Within PET-MAD-S 1.6 (machine-learned potential), a neutral Sb vacancy in LiSb [P4/mmm] (32-atom cell, Li-rich) is found to have a defect formation energy of -0.40 eV. Within MACE-MPA-0+D3(BJ) (machine-learned potential), a neutral Se vacancy (next to 2 Bi and 1 Sb) in a sheet of BiSbSe3 (20-atom cell, from the pure elements) is found to have a defect formation energy of 1.57 eV.